Computed values

Q: What does r2SCAN+rVV10 give for a sheet of WMoO6 (Pmn21) (1 layer) (remark: doubtful)?
A: The electron affinity χ is 6.9 eV.

Q: What does revPBE give for a sheet of AsSbCl3I3 (remark: doubtful)?
A: The electron affinity χ is 3.8 eV.

Task: estimate the DFT (PBEsol) result for the (11-20) surface plane of trigonal GeC5 (P3m1) (d_slab = 8.3 Å).
Answer: electron affinity χ 4.4 eV

Q: What does rSCAN give for the (111) surface of antifluorite Mg2Ge (Fm-3m) (3.7 Å film)?
A: The electron affinity χ is 2.7 eV.

Task: estimate the PBE+D3(BJ) result for a sheet of trigonal HfSSe (P3m1) (2L).
Answer: electron affinity χ 5.0 eV

Task: estimate the DFT (PBE) result for the (010) surface plane of monoclinic gallium(III) sulfide (Cc) (d_slab = 13.1 Å).
Answer: electron affinity χ 4.4 eV

Task: estimate the DFT-LDA result for the (11-20) surface plane of rhombohedral sodium yttrium oxide (R-3m) (d_slab = 6.8 Å).
Answer: electron affinity χ 2.0 eV

Q: What does DFT (PBEsol) give for the (0001) surface plane of phenacite-type germanium nitride (d_slab = 4.6 Å)?
A: The electron affinity χ is 5.7 eV.